{"formula": "orthorhombic tridymite (SiO2)", "sg": "C2221, no. 20", "case": "+2% uniaxial strain along [001]", "xc": "non-SCC DFTB (tight binding)", "total energy per atom referenced to zero strain [meV atom⁻¹]": 0.552, "uniaxial stress (tension positive) [GPa]": 0.508}
{"formula": "ZnCdS2", "sg": "R3m, no. 160", "case": "-0.5% biaxial strain in the (10-10) plane", "xc": "Stillinger-Weber (force field)", "total energy per atom referenced to zero strain [meV atom⁻¹]": 0.522, "average in-plane stress (tensile positive) [GPa]": -0.761}
{"formula": "Mg3Se2Te", "sg": "P3m1, no. 156", "case": "+1.5% biaxial strain in the (0001) plane", "xc": "GGA-PBEsol", "total energy per atom referenced to zero strain [meV atom⁻¹]": 2.371, "average in-plane stress (tensile positive) [GPa]": 0.942}
{"formula": "TiZrBa2O6", "sg": "Amm2, no. 38", "case": "+1% uniaxial strain along [100], other dimensions held", "xc": "rigid-ion Morse (force field)", "remark": "doubtful", "total energy per atom referenced to zero strain [meV atom⁻¹]": 1.275, "uniaxial stress (tension positive) [GPa]": 2.890}
{"formula": "ZnCdSSe", "sg": "P3m1, no. 156", "case": "-0.75% biaxial strain in the (0001) plane", "xc": "GGA-PBEsol", "total energy per atom referenced to zero strain [meV atom⁻¹]": 0.801, "average in-plane stress (tensile positive) [GPa]": -0.724}
{"formula": "SnZrSrBaO6", "sg": "F-43m, no. 216", "case": "+2.4% biaxial strain in the (001) plane, other dimensions held", "xc": "SevenNet-l3i5+D3(BJ) (machine-learned potential)", "total energy per atom referenced to zero strain [meV atom⁻¹]": 18.32, "average in-plane stress (tensile positive) [GPa]": 7.979}
{"formula": "CdZnTe2", "sg": "P3m1", "case": "-2% uniaxial strain along [11-20]", "xc": "MACE-MPA-0 (machine-learned potential)", "total energy per atom referenced to zero strain [meV atom⁻¹]": 1.794, "uniaxial stress (tension positive) [GPa]": -0.871}
{"formula": "Ni2Pd2GeSi3", "sg": "Pm, no. 6", "case": "-0.5% biaxial strain in the (001) plane", "xc": "SevenNet-l3i5 (machine-learned potential)", "total energy per atom referenced to zero strain [meV atom⁻¹]": 0.303, "average in-plane stress (tensile positive) [GPa]": -0.656}